Calculated properties

an H-occupied O vacancy in amorphous In-Si oxide with In:Si = 5:1 (averaged over sites, Fermi level at E<sub>C</sub>, chemical potentials from ½O<sub>2</sub> and ½H<sub>2</sub>) was studied in HISS (remark: a learned potential made the glass; not checked against measurements), where its energy required to form the defect in charge state +1 equals 3.54 eV.
The etch step Cl2(g) → Cl (on 1 Hf and 1 O) + Cl (on 1 Hf), with the surface's Hf-O parted (Cl2 breaking its Cl-Cl bond) on bare monoclinic HfO2(-111) (1.31 nm² cell) was studied in ωB97M-V//r²SCAN+rVV10 (remark: not checked against measurements), where its energy of adsorption before the reaction step (negative if bound) equals -0.50 eV and its energy of the product relative to the separated reactants equals -0.89 eV.
The ligand transfer O* + Hacnac → O-H* + acnac* (acnac = 4-iminopent-2-en-2-olate), which hands acnac to a top Al atom (originally bonded to 3 O) on bare alpha-Al<sub>2</sub>O<sub>3</sub>(0001) (periodic surface cell, 1.37 nm² in area) was studied in transition-state theory on HSE06-D3(BJ)//r²SCAN+rVV10 (remark: not checked against measurements), where its base-10 logarithm of the forward rate constant in s⁻¹ at 150 °C, with the adsorbed state as the initial state equals 8.3, its base-10 logarithm of the forward rate constant in s⁻¹ at 250 °C, with the adsorbed state as the initial state equals 9.2 and its base-10 logarithm of the forward rate constant in s⁻¹ at 350 °C, with the adsorbed state as the initial state equals 9.8.
Within HSE06 ΔSCF on r²SCAN geometries, an In atom (neighbours O at 2.09, 2.13, 2.16 and 2.45 Å; H at 1.74 Å; nearest metal Zn at 3.29 Å; 1.74 Å from the defect) at interstitial H (charge -1; as H on metal; nearest metals In at 1.7 Å, Zn at 2.7 Å, Zn at 2.9 Å, Ga at 3.3 Å and Ga at 3.8 Å) in amorphous phase of In-Ga-Zn-O with 2:3:1 cation stoichiometry (remark: not checked against measurements; a learned potential made the glass; usually not the lowest form at this charge; includes a lasting rearrangement of the glass; without the cell's charged background, about 0.2 eV higher per unit of positive charge) is found to have an In 3d XPS binding energy shift vs. the mean over In atoms in the defect-free film of -0.14 eV.
Within PBE0-D3(BJ) on r²SCAN+rVV10 geometries, the reaction Al-O + H2 → Al-H + H-O of one molecule with one Al-O bond in vitreous Zr<sub>2</sub>Al<sub>2</sub>O<sub>7</sub> (local environment of one typical 2.08 Å bond: 5 O around the attacked Al, 2 Al and 2 Zr around the departing O, with angles of 91°, 94° and 109° to the bond at the latter) (remark: the same calculation in r2SCAN+rVV10 missed its lab check on reaction energies; a learned potential made the glass; other bonds change too; the search is unsure in glasses with a metal) is found to have a net reaction energy E<sub>rxn</sub> (reference: molecule in vacuum and empty glass matrix, negative values favorable) of 1.04 eV.
Within r²SCAN+rVV10, polar orthorhombic (Pca21) HfO<sub>2</sub> with Al on 6.25% of the cation sites and Nb on 6.25% of the cation sites (polar-phase (001) in-plane lattice, ε<sub>∥</sub> = -2%, this phase in its lowest-energy epitaxial orientation, single quasirandom Hf<sub>28</sub>Al<sub>2</sub>Nb<sub>2</sub>O<sub>64</sub> supercell) is found to have a CN_eff(Al) of 5.7, an average first-shell bond length of Al of 1.961 Å, a CN_eff(Hf) of 6.6, an average first-shell bond length of Hf of 2.125 Å, a CN_eff(Nb) of 6.4 and an average first-shell bond length of Nb of 2.033 Å.
Within dielectric-dependent r²SCAN hybrid on r²SCAN geometries, Sn substituting for Ga at an a-type threading edge dislocation (TED) in hexagonal GaN in P6<sub>3</sub>mc (Burgers vector 1/3⟨11-20⟩, line along [0001], glide plane (1-100), core structure: 8 ring, one defect per 10.4 Å of line) (remark: the same calculation in r2SCAN missed its lab check in Si; the clean core has a lower form, which was corrected for) is found to have a defect–dislocation interaction energy at defect charge q = +1, with attraction counted as positive of 1.20 eV.
Within HISS + transition-state theory with r²SCAN prefactors, an H-occupied O vacancy in amorphous In-Mg oxide with In:Mg = 5:1 (site average) (remark: a learned potential made the glass; not checked against measurements; in r2SCAN it would probably ionise first at some sites) is found to have a lg(k/s⁻¹) for the lowest-barrier H jump from metal to metal at 100 °C in charge state +1 of -4.6, a lg(k/s⁻¹) for the lowest-barrier H jump from metal to metal at 250 °C in charge state +1 of 0.4 and a lg(k/s⁻¹) for the lowest-barrier H jump from metal to metal at 400 °C in charge state +1 of 3.1.
Within r²SCAN with half a core hole, an O atom (of a hydroxyl; neighbours Ga at 1.89 Å (which has 5 O), In at 2.27 Å (6 O), Ga at 2.31 Å (5 O); H at 1.002 Å; 1.0 Å from the defect) at interstitial H (charge +1; as a hydroxyl; nearest metals Ga at 2.5 Å, Ga at 2.6 Å, Ga at 2.7 Å, In at 2.8 Å and Zn at 2.8 Å) in amorphous InGaZnO4 (cooled at 270 K/ps) (remark: such values missed their lab check; a learned potential made the glass) is found to have a shift in the O K-edge absorption threshold with respect to the same atom without the defect of 1.65 eV and an O K-edge XAS centroid shift vs. the same atom in the defect-free structure of 1.15 eV.
An O atom (bonded to 2 In and 1 Ga; 1.59 Å from the defect) at interstitial H (charge -1; as a hydroxyl; nearest metals Ga at 2.4 Å, Zn at 2.5 Å, In at 2.6 Å, In at 2.8 Å and In at 2.9 Å) in amorphous phase of In-Ga-Zn-O with 3:1:1 cation stoichiometry was studied in LAK on r²SCAN geometries (remark: such values missed their lab check; a learned potential made the glass; it may ionize in a larger cell; metals trap two of the electrons, and in HSE06 such forms are almost never as stable as charge +1; includes a lasting rearrangement of the glass), where its nuclear quadrupole coupling constant C_Q of ¹⁷O equals 2.53 MHz.
Sc on Mg's site next to Sc on Mg's site in MgO in Fm-3m (charge 0, spin 1, about D2h symmetry, nucleus: O with 5 Mg at 2.06 to 2.13 Å and 1 Sc at 2.17 Å, 2.17 Å from the atom with the most spin, mean of 4 alike) was studied in r²SCAN on HSE06 geometries, where its ¹⁷O C<sub>Q</sub> equals -0.68 MHz and its spin-up minus spin-down electron count in the atom's Voronoi cell equals 0.032 electrons.
Within r²SCAN with semicore states, an O atom (bonded to 3 In and 1 Zn at 2.06 to 2.22 Å) in amorphous oxide of In and Zn in the atomic ratio 1:1 (pristine, quenched model 6) (remark: such values missed their lab check; a learned potential made the glass) is found to have a nuclear quadrupole coupling constant C_Q of ¹⁷O of -1.57 MHz.
A Ga atom (bonded to 4 O; 3.38 Å from the defect) at an O vacancy (charge +2; the missing O was bonded to 1 In and 2 Ga; nearest metals Ga at 2.1 Å, Ga at 2.4 Å, Ga at 2.8 Å, In at 3.2 Å and Ga at 3.4 Å) in amorphous oxide of In and Ga in the atomic ratio 1:2 was studied in LAK on r²SCAN geometries (remark: such values missed their lab check; a learned potential made the glass; includes a lasting rearrangement of the glass), where its gallium-71 quadrupolar coupling C_Q equals 19.1 MHz.
wurtzite AlN co-doped with Zn (8.33% of cation sites) and Ti (8.33% of cation sites) ((0001) film, in-plane biaxial strain 0%, a single quasi-random Al<sub>40</sub>Zn<sub>4</sub>Ti<sub>4</sub>N<sub>48</sub> configuration, best (lowest) unconstrained path found for reversing P in 48 f.u.) was studied in r²SCAN+rVV10, where its volume per cation site (TS) equals 21.56 Å^3, its c/a ratio at the transition state equals 1.612 and its calculated electronic band gap (at the transition state) equals 1.99 eV.
Within ωB97X-D3(BJ), the gas-phase ligand-exchange TS for GaF<sub>3</sub> + GeH<sub>4</sub> → GaHF<sub>2</sub> + GeH<sub>3</sub>F (via the spin-singlet route) is found to have a Ge-F distance (forming bond) of 2.06 Å and a Mayer bond order between the bond-forming Ge and F atoms of 0.37.
the reactant complex of the gas-phase protolysis Ni(EtCp)2 + N2H4 → Ni(NH2NH)(EtCp) + EtCpH (triplet; EtCpH: 1-ethylcyclopentadiene) was studied in ωB97M-V//ωB97X-D3(BJ) (remark: not checked against measurements), where its relative enthalpy at 298 K (vs. separated reactants) equals -14.8 kJ/mol.
A Cl atom (bonded to Si; accepting an H bond from O) of intact adsorbed Si2Cl6 on hydroxylated monoclinic ZrO2(-111), with 4.5 bridging OH per nm² (coverage 0.75 per nm²) was studied in r²SCAN ΔSCF on r²SCAN+rVV10 geometries (remark: not checked against measurements; partly dissociated, with a bond stretched by over 18%; a bond of the surface opens), where its ΔBE(Cl 2p3/2) vs. Cl bonded to Si in Si<sub>2</sub>Cl<sub>6</sub>(g) equals -3.46 eV, its ΔBE_initial(Cl 2p3/2) vs. Cl bonded to Si in Si<sub>2</sub>Cl<sub>6</sub>(g) equals -1.99 eV and its Cl 2p3/2 BE shift due to final-state effects, referenced to Cl bound to Si in Si<sub>2</sub>Cl<sub>6</sub> vapor equals -1.47 eV.
Within r2SCAN, an extra Ag atom in amorphous AlN (charge 0, mean over cells) (remark: a learned potential made the glass; charge or spin leaves the guest in some cells) is found to have a Bader charge of Ag at the transition state of migration of 0.07 e, a net spin moment at the migration saddle point of 1 μB, a nearest-neighbor distance of Ag at the transition state of migration of 2.15 Å and a deformation energy of the glass at the diffusion transition state of 3.21 eV.
the reaction Co(tmeda)Cl2* → Co(tmeda)Cl* + Cl* on Si-terminated CoSi2(111) precovered with 8.1 H per nm² (1.49 nm² cell, tmeda: tetramethylethylenediamine) was studied in harmonic transition-state theory on RPBE//rev-vdW-DF2 (remark: an adsorbed state may be short-lived; it may split as it lands; the layer has a lower arrangement that the search missed; the barrier may be far too high, as the path may not begin at the reactant's lowest pose; the barrier may be far too high, as the top wasn't joined to the reactant; no saddle, as the path falls straight to the products; may be too fast, as any rise to the separated fragments isn't counted), where its log10 of the forward rate constant in s⁻¹ at 200 °C equals 8.4, its log10 of the forward rate constant in s⁻¹ at 300 °C equals 9.0 and its log10 of the forward rate constant in s⁻¹ at 400 °C equals 9.4.
gaseous Ti(tBu)(OMe)3 (name: (tert-butyl)trimethoxotitanium) was studied in binary-encounter-Bethe (BEB) theory on Hartree-Fock orbitals with an ωB97M-V threshold (remark: not checked against measurements), where its electron-impact TICS at 8 eV equals 0.0140 Å², its electron-impact TICS at 10 eV equals 0.387 Å², its electron-impact TICS at 12 eV equals 0.744 Å², its electron-impact TICS at 15 eV equals 2.78 Å², its electron-impact TICS at 20 eV equals 8.05 Å² and its electron-impact TICS at 30 eV equals 16.7 Å².
Rh<sub>Nb</sub> in cubic NbC in Fm-3m was studied in RPBE on r²SCAN geometries (remark: not checked against measurements; the ideal crystal is unstable in this method), where its Rh impurity formation energy, referenced to bulk Rh and bulk Nb equals 3.51 eV.
An O atom (bonded to 2 In and 1 Ga at 1.97 to 2.17 Å) in amorphous oxide of In and Ga in the atomic ratio 3:1 (pristine, quenched model 7) was studied in LAK on r²SCAN geometries (remark: such values missed their lab check; a learned potential made the glass), where its nuclear quadrupole coupling constant C_Q of ¹⁷O equals 4.30 MHz.
Within LAK on r²SCAN geometries, an O atom (bonded to 3 In and 1 Zn; 3.32 Å from the defect) at interstitial H (charge -1; as H on metal; nearest metals Zn at 1.6 Å, Zn at 1.8 Å, Zn at 3.0 Å, Zn at 3.6 Å and Ga at 3.7 Å) in amorphous In-Ga-Zn oxide (In:Ga:Zn = 3:1:2) (remark: such values missed their lab check; a learned potential made the glass; usually not the lowest form at this charge; includes a lasting rearrangement of the glass) is found to have a nuclear quadrupole coupling constant C_Q of ¹⁷O of 2.10 MHz.
thermal atomic layer deposition of Rh on Rh(111) using [RhCl(PF₃)₂]2, O₂ and CH₃OH, pulsed in that order (doses: 10 Pa for 2 s then 100 Pa for 10 s then 100 Pa for 10 s, with 5 s purges) was studied in a mean-field microkinetic model on optB88-vdW//rev-vdW-DF2 (worse than guessing on published processes) (remark: this model missed its lab check; unlimited, CVD-like growth from an endless supply of gas, with solid RhO2 favoured), where its net Rh atom uptake per ALD cycle at 400 °C equals 0.34 atoms/nm².